* adsorbed Ti 6-mer on clean rutile-type TiO2(110), before reaction with the surface: r2SCAN+rVV10 (remark: this method missed its lab check; a larger cell may hold a lower, longer shape; rests on an intact structure that is metastable against reacting with the surface; depends on the slab's thickness; the flat form isn't level) E(heaped or upright) − E(flat-lying) -0.03 eV
* 2-atom Ru cluster on CH3-terminated Si(111), with one CH3 per top-layer Si atom, before reaction with the surface: rev-vdW-DF2 (remark: the same calculation in r2SCAN+rVV10 missed its lab check; an atom lies within the surface; may include a change of the surface itself; the lowest form lies wholly beneath the top layer; the two forms lie at unlike depths, so it's no preference of shape; the flat form isn't level) E(heaped or upright) − E(flat-lying) 6.84 eV
* 3-atom rhenium cluster on the bare (0001) face of β-Si3N4, before reaction with the surface: r2SCAN+rVV10 (remark: this method missed its lab check; the surface is metastable, as it has a lower form) E(heaped or upright) − E(flat-lying) 2.07 eV
* 2-atom rhodium cluster on the α-cristobalite SiO2(101) surface functionalized with 4.9 NH2 groups per nm², before reaction with the surface: HSE06+D3(BJ)//r2SCAN+rVV10 (remark: the same calculation in r2SCAN+rVV10 missed its lab check; may include a change of the surface itself; an atom lies within the surface; the surface is metastable, as it has a lower form) E(heaped or upright) − E(flat-lying) 0.80 eV